| Compound | Symmetry | System | Functional | Remark | Result |
|---|---|---|---|---|---|
| Ba2Ag4Ga3Al | No. 21 | - | DFT-PBEsol | - | lattice parameter along the a axis 6.447 Å; lattice constant b 6.457 Å; lattice constant c 10.84 Å |
| Mg2Ir5B2Ge | No. 127 | C dopant on a B site, substituted fraction x = 1/8 | DFT-r2SCAN | - | lattice parameter along the a axis 9.407 Å; lattice constant c 2.918 Å; avg. dopant–NN distance (6 neighbors) 2.154 Å; atomic volume change ΔΩ/Ω0 -0.082 % |
| Mg4IrCu2 | No. 166 | - | DFT (LDA) | - | mean density of states in a window of roughly ±0.2 eV centred on EF 0.433 states/eV per atom |
| Pt4NiAu | P4/mmm | - | HSEsol | doubtful | magnetic moment 0.3 μB per atom |